Simulation summary

HSE06 on r2SCAN geometries run on amorphous indium zinc oxide with an atomic In:Zn ratio of 5:1, O atom (bonded to 3 In; 3.19 Å from the defect) at an O vacancy (charge +2; the missing O was bonded to 4 In; nearest metals In at 2.3 Å, In at 2.5 Å, In at 2.6 Å, In at 2.7 Å and Zn at 3.2 Å) (remark: such values missed their lab check; a learned potential made the glass) finished: ¹⁷O C_Q = 6.51 MHz
DFT-r2SCAN run on a-InGaZnO (In:Ga:Zn = 1:3:6), O atom (bonded to 1 In and 3 Zn; 3.92 Å from the defect) at an O vacancy holding two H (charge +2; as one H on metal and a hydroxyl; the missing O was bonded to 1 Ga and 3 Zn; nearest metals Ga at 1.8 Å, Zn at 2.1 Å, Zn at 2.3 Å, Zn at 2.8 Å and Zn at 3.3 Å) (remark: such values missed their lab check; a learned potential made the glass; the structure isn't a minimum in HSE06) finished: ¹⁷O C_Q = 2.64 MHz, quadrupolar asymmetry parameter η_Q = 0.64
LAK on r2SCAN geometries run on a-InGaZnO (In:Ga:Zn = 1:2:1), O atom (bonded to 1 In and 2 Ga; 3.63 Å from the defect) at an O vacancy (charge +2; the missing O was bonded to 1 In, 1 Ga and 1 Zn; nearest metals Zn at 2.1 Å, Ga at 2.7 Å, In at 2.9 Å, Zn at 3.4 Å and Ga at 3.5 Å) (remark: such values missed their lab check; a learned potential made the glass; includes a lasting rearrangement of the glass) finished: ¹⁷O C_Q = 5.30 MHz
HSE06 on r2SCAN geometries run on amorphous InGaZnO4 (cooled at 270 K/ps), O atom (bonded to 1 In and 2 Ga at 1.81 to 2.15 Å), defect-free, quenched sample 6 (remark: such values missed their lab check; a learned potential made the glass) finished: ¹⁷O C_Q = -4.54 MHz
DFT-r2SCAN run on amorphous In-Ga-Zn oxide (In:Ga:Zn = 2:1:1), O atom (bonded to 2 In and 1 Zn at 1.84 to 2.16 Å), defect-free, quenched sample 6 (remark: such values missed their lab check; a learned potential made the glass) finished: ¹⁷O C_Q = 5.07 MHz, quadrupolar asymmetry parameter η_Q = 0.18
DFT-r2SCAN run on amorphous In-Ga oxide (In:Ga = 3:1), O atom (bonded to 2 In and 1 Ga; 2.84 Å from the defect) at interstitial H (charge -1; as H on metal; nearest metals In at 1.9 Å, In at 2.0 Å, Ga at 2.8 Å, Ga at 3.2 Å and In at 3.4 Å) (remark: such values missed their lab check; a learned potential made the glass; usually not the lowest form at this charge) finished: ¹⁷O C_Q = 4.90 MHz, quadrupolar asymmetry parameter η_Q = 0.57
DFT-r2SCAN run on a-InGaZnO (In:Ga:Zn = 1:1:2), O atom (bonded to 2 Ga and 1 Zn; to 1 In and 2 Ga without the defect; 2.55 Å from the defect) at interstitial H (charge +1; as a hydroxyl; nearest metals In at 2.5 Å, In at 2.6 Å, Zn at 2.7 Å, In at 2.8 Å and Zn at 2.8 Å) (remark: such values missed their lab check; a learned potential made the glass) finished: ¹⁷O C_Q = -4.16 MHz, quadrupolar asymmetry parameter η_Q = 0.67
DFT-r2SCAN run on a-InGaZnO (In:Ga:Zn = 2:1:3), O atom (bonded to 2 In and 1 Ga; 3.92 Å from the defect) at interstitial H (charge -1; as a hydroxyl; nearest metals Zn at 2.4 Å, Ga at 2.5 Å, In at 2.7 Å, In at 2.7 Å and In at 2.7 Å) (remark: such values missed their lab check; a learned potential made the glass; metals trap two of the electrons, and in HSE06 such forms are almost never as stable as charge +1; includes a lasting rearrangement of the glass) finished: ¹⁷O C_Q = 4.68 MHz, quadrupolar asymmetry parameter η_Q = 0.71
HSE06 on r2SCAN geometries run on a-InGaZnO (In:Ga:Zn = 1:4:1), O atom (bonded to 1 In, 1 Ga and 2 Zn at 1.86 to 2.20 Å), defect-free, quenched sample 2 (remark: such values missed their lab check; a learned potential made the glass) finished: ¹⁷O C_Q = -3.20 MHz
LAK on r2SCAN geometries run on a-InGaZnO (In:Ga:Zn = 2:1:2), O atom (bonded to 3 In; to 3 In and 1 Zn without the defect; 2.55 Å from the defect) at an O vacancy holding one H (charge -1; as H on metal; the missing O was bonded to 2 In and 2 Zn; nearest metals In at 2.2 Å, In at 2.2 Å, Zn at 2.5 Å, Zn at 2.9 Å and Zn at 3.0 Å) (remark: such values missed their lab check; a learned potential made the glass; it may ionize in a larger cell; metals trap two of the electrons, and in HSE06 such forms are almost never as stable as charge +1; includes a lasting rearrangement of the glass) finished: ¹⁷O C_Q = 3.54 MHz
r2SCAN with semicore states run on a-InGaZnO (In:Ga:Zn = 2:2:1), O atom (bonded to 1 In and 3 Ga at 1.90 to 2.29 Å), defect-free, quenched sample 5 (remark: such values missed their lab check; a learned potential made the glass) finished: ¹⁷O C_Q = -1.51 MHz
LAK on r2SCAN geometries run on amorphous In-Ga-Zn oxide (In:Ga:Zn = 3:1:2), O atom (bonded to 3 In and 1 Zn at 1.93 to 2.15 Å), defect-free, quenched sample 7 (remark: such values missed their lab check; a learned potential made the glass; the sign means little, as η is near 1) finished: ¹⁷O C_Q = 0.41 MHz
LAK on r2SCAN geometries run on amorphous Ga-Zn oxide (Ga:Zn = 5:1), O atom (bonded to 3 Ga; 2.78 Å from the defect) (the lower in coupling of 2 such) at an O vacancy holding one H (charge +1; as H on metal; the missing O was bonded to 2 Ga and 1 Zn; nearest metals Ga at 1.9 Å, Ga at 2.0 Å, Ga at 3.2 Å, Ga at 3.3 Å and Zn at 3.5 Å) (remark: such values missed their lab check; a learned potential made the glass) finished: ¹⁷O C_Q = 3.45 MHz
DFT-r2SCAN run on amorphous Ga-Zn oxide (Ga:Zn = 1:1), O atom (bonded to 2 Ga and 1 Zn at 1.87 to 1.96 Å), defect-free, quenched sample 2 (remark: such values missed their lab check; a learned potential made the glass) finished: ¹⁷O C_Q = 4.81 MHz, quadrupolar asymmetry parameter η_Q = 0.48
LAK on r2SCAN geometries run on amorphous In2O3, O atom (bonded to 4 In; 2.95 Å from the defect) at interstitial H (charge -1; as a hydroxyl; nearest metals In at 2.6 Å, In at 2.7 Å, In at 3.0 Å, In at 3.1 Å and In at 3.2 Å) (remark: such values missed their lab check; a learned potential made the glass; it may ionize in a larger cell; metals trap two of the electrons, and in HSE06 such forms are almost never as stable as charge +1; includes a lasting rearrangement of the glass) finished: ¹⁷O C_Q = -1.00 MHz
LAK on r2SCAN geometries run on amorphous indium zinc oxide with an atomic In:Zn ratio of 1:1, O atom (bonded to 3 In and 1 Zn; 2.93 Å from the defect) at an O vacancy holding one H (charge +1; as H on metal; the missing O was bonded to 2 In and 1 Zn; nearest metals In at 2.0 Å, Zn at 2.1 Å, In at 2.2 Å, In at 3.1 Å and Zn at 3.7 Å) (remark: such values missed their lab check; a learned potential made the glass) finished: ¹⁷O C_Q = 1.57 MHz
DFT-r2SCAN run on a-InGaZnO (In:Ga:Zn = 4:1:1), O atom (bonded to 3 In and 1 Ga; 3.19 Å from the defect) at interstitial H (charge -1; as H on metal; nearest metals In at 1.7 Å, In at 2.1 Å, In at 3.1 Å, Ga at 3.2 Å and Ga at 3.4 Å) (remark: such values missed their lab check; a learned potential made the glass; usually not the lowest form at this charge; the sign means little, as η is near 1) finished: ¹⁷O C_Q = -3.40 MHz, quadrupolar asymmetry parameter η_Q = 0.92
LAK on r2SCAN geometries run on amorphous indium gallium oxide with an atomic In:Ga ratio of 1:2, O atom (bonded to 1 In and 2 Ga; 3.06 Å from the defect) at an O vacancy (charge +2; the missing O was bonded to 1 In and 2 Ga; nearest metals Ga at 2.1 Å, In at 2.1 Å, Ga at 2.2 Å, Ga at 2.6 Å and Ga at 3.4 Å) (remark: such values missed their lab check; a learned potential made the glass; includes a lasting rearrangement of the glass) finished: ¹⁷O C_Q = 4.65 MHz
LAK on r2SCAN geometries run on a-InGaZnO (In:Ga:Zn = 10:1:1), O atom (bonded to 3 In and 1 Ga at 1.88 to 2.23 Å), defect-free, quenched sample 4 (remark: such values missed their lab check; a learned potential made the glass) finished: ¹⁷O C_Q = -2.83 MHz
r2SCAN with semicore states run on a-InGaZnO (In:Ga:Zn = 1:3:2), O atom (bonded to 1 In and 2 Ga at 1.82 to 2.14 Å) (the higher in coupling of 2 such), defect-free, quenched sample 4 (remark: such values missed their lab check; a learned potential made the glass) finished: ¹⁷O C_Q = 5.19 MHz
HSE06 on r2SCAN geometries run on a-InGaZnO (In:Ga:Zn = 4:2:3), O atom (bonded to 1 In and 3 Zn; 2.79 Å from the defect) at interstitial H (charge -1; as H on metal; nearest metals In at 1.7 Å, In at 2.4 Å, In at 3.1 Å, Zn at 3.3 Å and Zn at 3.6 Å) (remark: such values missed their lab check; a learned potential made the glass; usually not the lowest form at this charge; the sign means little, as η is near 1) finished: ¹⁷O C_Q = -1.75 MHz
HSE06 on r2SCAN geometries run on amorphous In-Ga-Zn oxide (In:Ga:Zn = 5:1:3), O atom (bonded to 2 In and 2 Zn at 1.94 to 2.22 Å), defect-free, quenched sample 2 (remark: such values missed their lab check; a learned potential made the glass) finished: ¹⁷O C_Q = 3.18 MHz
HSE06 on r2SCAN geometries run on amorphous indium zinc oxide with an atomic In:Zn ratio of 1:3, O atom (bonded to 4 Zn; 3.14 Å from the defect) at interstitial H (charge -1; as a hydroxyl; nearest metals Zn at 2.3 Å, Zn at 2.4 Å, Zn at 2.5 Å, Zn at 2.7 Å and Zn at 2.9 Å) (remark: such values missed their lab check; a learned potential made the glass; it may ionize in a larger cell; metals trap two of the electrons, and in HSE06 such forms are almost never as stable as charge +1; includes a lasting rearrangement of the glass) finished: ¹⁷O C_Q = -3.30 MHz
DFT-r2SCAN run on amorphous indium zinc oxide with an atomic In:Zn ratio of 2:1, O atom (bonded to 4 In; to 3 In without the defect; 3.81 Å from the defect) at an O vacancy (charge +2; the missing O was bonded to 4 In; nearest metals In at 2.0 Å, In at 2.1 Å, In at 2.3 Å, In at 2.6 Å and In at 3.4 Å) (remark: such values missed their lab check; a learned potential made the glass) finished: ¹⁷O C_Q = 1.39 MHz, quadrupolar asymmetry parameter η_Q = 0.60
HSE06 on r2SCAN geometries run on amorphous indium gallium oxide with an atomic In:Ga ratio of 2:1, O atom (bonded to 3 In and 1 Ga; 2.50 Å from the defect) at an O vacancy holding two H (charge +2; as one H on metal and a hydroxyl; the missing O was bonded to 4 In; nearest metals In at 2.1 Å, In at 2.2 Å, In at 2.3 Å, In at 2.6 Å and In at 3.6 Å) (remark: such values missed their lab check; a learned potential made the glass) finished: ¹⁷O C_Q = 2.59 MHz
DFT-r2SCAN run on amorphous-phase Ga2O3, O atom (bonded to 3 Ga; 1.95 Å from the defect) at an O vacancy (charge +2; the missing O was bonded to 3 Ga; nearest metals Ga at 2.2 Å, Ga at 2.4 Å, Ga at 2.7 Å, Ga at 3.4 Å and Ga at 3.5 Å) (remark: such values missed their lab check; a learned potential made the glass) finished: ¹⁷O C_Q = 5.15 MHz, quadrupolar asymmetry parameter η_Q = 0.88
DFT-r2SCAN run on amorphous indium gallium oxide with an atomic In:Ga ratio of 1:5, O atom (neighbours Ga at 1.93 Å (which has 6 O), Ga at 1.99 Å (5 O), Ga at 2.16 Å (5 O), Ga at 2.20 Å (3 O); 2.96 Å from the defect) at an O vacancy holding one H (charge -1; as H on metal; the missing O was bonded to 1 In and 3 Ga; nearest metals Ga at 1.5 Å, Ga at 2.1 Å, Ga at 2.1 Å, In at 2.3 Å and In at 3.5 Å) (remark: such values missed their lab check; a learned potential made the glass; metals trap two of the electrons, and in HSE06 such forms are almost never as stable as charge +1) finished: ¹⁷O C_Q = -3.31 MHz, quadrupolar asymmetry parameter η_Q = 0.22
LAK on r2SCAN geometries run on amorphous Ga-Zn oxide (Ga:Zn = 1:2), O atom (bonded to 2 Ga and 1 Zn; to 2 Ga and 2 Zn without the defect; 3.30 Å from the defect) at an O vacancy (charge 0; the missing O was bonded to 1 Ga and 2 Zn; nearest metals Ga at 1.5 Å, Zn at 1.6 Å, Zn at 2.0 Å, Ga at 3.1 Å and Zn at 3.6 Å) (remark: such values missed their lab check; a learned potential made the glass) finished: ¹⁷O C_Q = 4.18 MHz
HSE06 on r2SCAN geometries run on amorphous indium gallium oxide with an atomic In:Ga ratio of 1:1, O atom (bonded to 1 In and 2 Ga at 1.82 to 2.16 Å) (the lower in coupling of 2 such), defect-free, quenched sample 1 (remark: such values missed their lab check; a learned potential made the glass) finished: ¹⁷O C_Q = 5.12 MHz
HSE06 on r2SCAN geometries run on amorphous In-Ga-Zn oxide (In:Ga:Zn = 3:1:1), O atom (bonded to 3 In; 3.35 Å from the defect) at interstitial H (charge -1; as H on metal; nearest metals In at 2.0 Å, In at 2.0 Å, In at 2.8 Å, In at 2.9 Å and In at 3.0 Å) (remark: such values missed their lab check; a learned potential made the glass; usually not the lowest form at this charge; includes a lasting rearrangement of the glass) finished: ¹⁷O C_Q = 5.57 MHz